[r2SCAN] CuAu (P4/mmm), (111) surface, L10 structure, 15.6 Å slab, relaxed in the 1×1 cell, cut between atomic planes 2.23 Å apart, with Cu and Au outermost on both sides, for the Cu atom 0.12 Å below the outermost atom: outward displacement from the bulk site = -0.06 Å, lateral displacement from the bulk site = 0.14 Å, Bader charge = 0.31 e, shortest Cu-Au distance = 2.673 Å
[RPBE on rescaled PBEsol geometries] molybdenum (Im-3m, #229), ledge along [010] on the (100)-oriented surface, no reconstruction, monolayer-high, from the (901) vicinal surface with 14.1 Å wide terraces (remark: the same calculation in r2SCAN+rVV10 missed its lab check; not converged with the slab's thickness or the k-mesh): step formation energy per period = -6 meV, step formation energy per length = -1.9 meV/Å
[HSE06] hafnium zirconate (Pc, #7), Sc_{Hf}-Hᵢ complex, polar orthorhombic phase, Hf and Zr in alternate (001) planes, charge +1, spin 1/2, about C1 symmetry, nucleus: O with 2 Hf at 2.02 to 2.23 Å and 1 Zr at 2.17 Å, 2.57 Å from the atom with the most spin: isotropic ¹⁷O hyperfine coupling a = -15.8 MHz, axial ¹⁷O hyperfine coupling b (A∥ = a + 2b) = -15.9 MHz, quadrupole coupling eQVzz/h of ¹⁷O = 2.00 MHz, field-gradient asymmetry η = 0.86, net spin on the atom (in its Voronoi cell) = 0.091 electrons, net s spin on the atom (in its PAW sphere) = 0.003 electrons
[r2SCAN] amorphous In-Ga-Zn oxide (In:Ga:Zn = 5:1:6), O atom (bonded to 3 In and 1 Zn; 3.96 Å from the defect) at interstitial H (charge +1; as a hydroxyl; nearest metals Zn at 2.2 Å, In at 2.5 Å, Zn at 2.5 Å, In at 2.5 Å and In at 2.6 Å) (remark: such values missed their lab check; a learned potential made the glass): quadrupole coupling C_Q of ¹⁷O = 1.92 MHz, field-gradient asymmetry η = 0.28
[r²SCAN+rVV10] Ge(111) with one H on every top Ge atom after H→Cl exchange of 2.4 per nm², A = 1.25 nm² per surface cell: mean Bader charge before the modification (surface Ge bonded to 1 Cl of the added atoms) = 0.31 e, mean Bader charge after the modification (surface Ge bonded to 1 Cl of the added atoms) = 0.46 e, mean length of the intact back bonds to Ge before the modification (surface Ge bonded to 1 Cl of the added atoms) = 2.438 Å, mean length of the intact back bonds to Ge after the modification (surface Ge bonded to 1 Cl of the added atoms) = 2.441 Å
[r²SCAN on HSE06 geometries] 4H-carborundum (P6₃mc, #186), Mg_{Si}-Mg_{Si} complex, 4H polytype, charge 0, spin 2, on the hexagonal site of Si and the quasi-cubic site of Si, about C1 symmetry, nucleus: Si with 4 C at 1.82 to 1.89 Å, 1.82 Å from the atom with the most spin (remark: a state with opposed spins is lower; the ground state is unsure; the isotropic part lacks core polarization): isotropic ²⁹Si hyperfine coupling a = 8.75 MHz, axial ²⁹Si hyperfine coupling b (A∥ = a + 2b) = -0.50 MHz
[HSE06-D3(BJ)//r²SCAN+rVV10] 2×1-reconstructed Si₀.₅Ge₀.₅(100) surface, one Cl per dimer atom, etch step Cl(g) → Cl (on the site's own Ge), with none of the surface's bonds parted, though Ge-Ge is stretched to 3.0 Å (the first reaction of Cl• near the Ge-Si dimer bond of (*Ge)2(*SiCl)GeCl), site Ge initially bonded to Cl (2.16 Å), Ge (2.44 Å), Ge (2.45 Å) and Si (2.47 Å), 1.22 nm² cell (remark: not checked against measurements; one random arrangement of the alloy; without the halogen atom's spin-orbit coupling): adsorption energy before reaction (negative if bound) = -0.20 eV
[rev-vdW-DF2] CpH adsorbed on Al/Ru-terminated RuAl(110): shortest bond from adsorbate C to surface Ru = 2.21 Å, longest C-C bond length within the adsorbate = 1.53 Å
[RPBE] O hopping along the coincidence-site interface of Ir(111) with Si-terminated cubic 3C-SiC(111), lattices matched 4:3 by surface cells, in-plane rotation 30°, SiC lattice strained to fit by 1.9% and 1.9% (remark: the same calculation in r2SCAN missed its lab check; an idealized interface): activation energy including any defect formation (along [-101]) = 1.82 eV, activation energy including any defect formation (along [1-21]) = 1.82 eV, activation energy in the easiest direction minus the bulk's = -0.81 eV, activation energy in the easiest direction minus the bulk's, plus the segregation energy = -3.19 eV
[HSE06 on r²SCAN geometries] low-density a-InGaZnO₄ model with ρ = 5.24 g·cm⁻³, Ga atom (neighbours O at 1.81, 1.87 and 1.87 Å; nearest metal Ga at 2.92 Å; 2.26 Å from the defect) with the most spin in its sphere at an O vacancy holding one H (charge 0; as H on metal; the missing O was bonded to 2 Ga and 1 Zn; nearest metals Ga at 1.7 Å, Zn at 2.0 Å, Ga at 2.3 Å, Zn at 3.0 Å and Zn at 3.4 Å) (remark: a learned potential made the glass; it may ionize in a larger cell; this form is never the stable one in HSE06): net s spin on the atom (in its PAW sphere) = 0.053 electrons, net p spin on the atom (in its PAW sphere) = 0.075 electrons, net d spin on the atom (in its PAW sphere) = 0.014 electrons
[DD-r²SCAN + one-dimensional multiphonon theory with HSE06 coupling] anatase (titanium(IV) oxide), Co_{Ti} defect, spin-polarized, total moment 3 μB at charge state 0 and 4 μB at charge state -1, not the lowest-energy structure but a metastable one at charge state 0 (remark: the same atoms are lower as another defect; a lower electronic state was found; the host also self-traps holes; from an extrapolated curve; such values missed their lab check badly, and real capture can be far faster): direct multiphonon capture cross-section at 300 K (hole capture at charge -1) = 1.1e-14 cm²
[harmonic transition-state theory on RPBE//rev-vdW-DF2] reaction SiH3CH3* → CH3* + SiH3* on Ni-terminated δ-Ni2Si(100) (axes b < a < c) precovered with 5.7 Cl per nm², lateral cell area: 1.05 nm² (remark: the layer rearranges into a higher form than its reference, and a lower one may exist; the barrier may be too low, as DFT didn't follow the whole path): log10 of the forward rate constant in s⁻¹ (200 °C) = -3.8, log10 of the forward rate constant in s⁻¹ (300 °C) = -1.1, log10 of the forward rate constant in s⁻¹ (400 °C) = 0.9, log10 of the backward rate constant in s⁻¹ (300 °C, per site at unit coverages) = 3.5, log10 of the reaction probability per collision from the gas (300 °C, if the layer doesn't block it) = -13.4
[r²SCAN+rVV10] polar o-HfO₂ co-doped on the cation sublattice with La (6.25%) and Ta (6.25%), coherent with the (001) plane of the polar phase at +2% biaxial strain, in its own most stable orientation, one SQS supercell (Hf₂₈La₂Ta₂O₆₄) (remark: not checked against measurements): calculated band gap (counting any defect levels) = 4.18 eV
[r²SCAN with semicore states] amorphous In-Ga-Zn-O (In:Ga:Zn = 2:1:2), O atom (bonded to 1 In and 3 Zn at 1.97 to 2.14 Å), no defects, quench #6 (remark: such values missed their lab check; a learned potential made the glass; the sign means little, as η is near 1): quadrupole coupling C_Q of ¹⁷O = 1.72 MHz
[DD-PBE0 on HSE06 geometries] wurtzite gallium mononitride, Mn_{Ga}-Sc_{Ga} complex, charge 0, spin 2, about Cs symmetry, nucleus: Sc with 4 N at 2.05 to 2.09 Å, part of the defect, 3.17 Å from the atom with the most spin (remark: transition-metal guests' couplings missed their lab check): isotropic ⁴⁵Sc hyperfine coupling a = 0.79 MHz, axial ⁴⁵Sc hyperfine coupling b (A∥ = a + 2b) = 0.56 MHz
[PBEsol] SrTiO₃-based perovskite alloy with 1 Na on the Sr sublattice and 1 Nb on the Ti sublattice per 8 formula units, one fully relaxed SQS supercell, Cm symmetry, a_pc ≤ b_pc ≤ c_pc (remark: the same calculation in r2SCAN+rVV10 missed its lab check; the cell is polar, so this may be a frozen ferroelectric's response; omits the quantum motion that keeps real SrTiO3 non-polar): soft-mode frequency along a = 129 cm-1, soft-mode frequency along b = 32 cm-1, soft-mode frequency along c = 32 cm-1, soft-mode share of the ionic permittivity along a = 0.17, soft-mode share of the ionic permittivity along b = 0.15, soft-mode share of the ionic permittivity along c = 0.15
[r2SCAN] interstitially incorporated Pt in amorphous HfO₂, total charge +1, E_F halfway between the band edges, sample mean over cells with the metal at each cell's lowest-energy site (remark: not checked against measurements; a learned potential made the glass; the glass settled further in some cells): solution energy (against bulk Pt) = 2.83 eV, solution energy (against a free Pt atom) = -2.83 eV
[DD-RSH-CAM] zincblende zinc monosulfide (F-43m, #216), Re_{Zn} defect: emission width at 300 K (electron capture at charge +2) = 0.32 eV
[r²SCAN with HSE06 band edges] Dy2O3 (Ia-3), Re on Dy's site, on the 8a site with 6 O neighbours at a mean 2.28 Å: highest stable charge = 4 e, lowest stable charge = -1 e
[r²SCAN ΔSCF] amorphous In-Ga-Zn oxide (In:Ga:Zn = 1:4:1), O atom (of a hydroxyl; neighbours Ga at 1.93 Å (which has 4 O), Zn at 1.95 Å (4 O); H at 0.981 Å; 0.98 Å from the defect) at an O vacancy holding two H (charge +2; as one H on metal and a hydroxyl; the missing O was bonded to 2 Ga and 1 Zn; nearest metals Ga at 1.9 Å, Ga at 2.2 Å, Zn at 2.6 Å, Ga at 3.0 Å and Ga at 3.6 Å) (remark: a learned potential made the glass; without the cell's charged background, about 0.2 eV higher per unit of positive charge): core-level O 1s binding-energy shift (relative to its element's mean in the defect-free film) = 1.83 eV
[r²SCAN+rVV10] C-doped Pca2₁ Hf₀.₅Zr₀.₅O₂ with C substituting on 1.56% of the anion sublattice and compensating O vacancies on 1.56% of O sites, relaxed lattice parameters and positions (zero stress), one Hf₁₆Zr₁₆CO₆₂ SQS, no configurational averaging: volume per cation site = 33.63 Å³, mean polar displacement of the anions from their fluorite sites = 0.252 Å
[r²SCAN+rVV10] OH-terminated Si(111) (one OH per top Si) with 0.9 OH per nm² replaced by Cl, A = 1.15 nm² per surface cell (remark: from a provisional projection): mean Cl-Si ICOHP (added Cl bonded to 1 Si) = -6.47 eV, mean Cl-Si bond order ICOBI (added Cl bonded to 1 Si) = 0.83
[B2GP-PLYP-D3(BJ)//ωB97X-D3(BJ)] the gas-phase dissociative ionization e⁻ + Zr(NMe2)3(OSiH3) → Zr(NMe2)2(OSiH3) + NMe2⁺ (rearranged) + 2 e⁻ (remark: not checked against measurements): thermochemical threshold energy at 0 K = 9.62 eV
[HSE06 ΔSCF on r²SCAN+rVV10 geometries] HfO₂(001) (monoclinic, clean surface), Cl atom (bonded to Al) of intact adsorbed AlCl3, surface concentration Γ = 0.95 nm⁻² (remark: its lab check passed, but had no case like this; the surface is metastable, as it has a lower form; at best metastable, as a reacted form is lower): core-level Cl 2p3/2 binding energy (from the vacuum level of the adsorbate-free surface, calibrated to one measured line) = 203.52 eV